the gas-phase reaction Al(NEtMe)3 → Al(NHMe)(NEtMe)2 + C2H4 was studied in ωB97M(2)//PBE0-D3(BJ) (remark: not checked against measurements), where its one-step activation enthalpy at 298 K equals 283.8 kJ mol⁻¹.
Within ωB97M(2)//PBE0-D3(BJ), the gas-phase reaction Hf(NEtMe)(OMe)3 → HfH(OMe)3 + MeN=CHMe (remark: not checked against measurements; the saddle lies below the separated products) is found to have a one-step activation enthalpy at 298 K of 164.8 kJ mol⁻¹.